Simulation summary

* YHf$_{2}$N$_{3}$ (P$\bar{3}$m1), dilute Ti dopant: r2SCAN meta-GGA enthalpy of solution of Ti substituting for Hf -1.29 eV, solution energy of Ti on the Hf site at saturation 0.37 eV, misfit volume of substitutional titanium on the hafnium sublattice -3.4 Å3